DFT results

compound; symmetry; functional; remark; result
trigonal intermetallic La3Sn2Ga; P-3m1, No. 164; PET-MAD-S 1.6 (machine-learned potential); doubtful: the cell is unstable against strain in DFT; "C11 67.81 GPa; C12 54.56 GPa; C13 28.13 GPa; C33 88.13 GPa; C44 2.36 GPa"
MnRhPtSn; F-43m; PBEsol; doubtful: the cell is unstable against strain in DFT; "C11 118.4 GPa; C12 223.7 GPa; C44 79.93 GPa"
rhombohedral gadolinium nickelate (GdNiO3); R-3c, No. 167; PET-OMat-S (machine-learned potential); -; "C11 143.3 GPa; C12 235.0 GPa; C13 95.14 GPa; C33 244.8 GPa; C44 71.90 GPa"
trigonal Al2CF2; P-3m1, No. 164; PBEsol; doubtful: the cell is unstable against strain in DFT; "C11 153.2 GPa; C12 206.2 GPa; C13 2.75 GPa; C33 4.95 GPa; C44 3.16 GPa"
rhombohedral intermetallic MnNi2Zn4; R-3m, No. 166; HSE06; doubtful; "C11 203.5 GPa; C12 83.96 GPa; C13 36.94 GPa; C33 218.2 GPa; C44 -5.54 GPa"
trigonal HgPb3S2Te2; P3m1, No. 156; LDA; -; "C11 40.78 GPa; C12 40.62 GPa; C13 21.12 GPa; C33 33.69 GPa; C44 0.86 GPa"
tetragonal Cl2FK; P4/mmm, No. 123; PBEsol; -; "C11 35.17 GPa; C12 11.18 GPa; C13 6.25 GPa; C33 92.01 GPa; C44 -1.23 GPa"
tetragonal scandium molybdenum tin germanide (Sc4Mo4Sn3Ge); I4mm, No. 107; PET-OMat-S (machine-learned potential); -; "C11 182.5 GPa; C12 14.06 GPa; C13 86.38 GPa; C33 183.2 GPa; C44 37.71 GPa"